Calculated properties

| Compound | Case | Method | Remark | Singlet–triplet electronic energy gap (E_T − E_S) [eV] |
|---|---|---|---|---|
| gaseous Rh(NMe2)2⁻ | singlet, anion of: bis(dimethylamido)rhodium | B2GP-PLYP-D3(BJ)//ωB97X-D3(BJ) | a ground state's spin is unsure | 0.03 |